First-principles data

Formula & Space group & Theory & Computed band gap in the presence of spin-orbit coupling [eV] \\
\hline
tetragonal Au2GeLa2Pd4 & I4/mmm & r2SCAN meta-GGA & 0.00 \\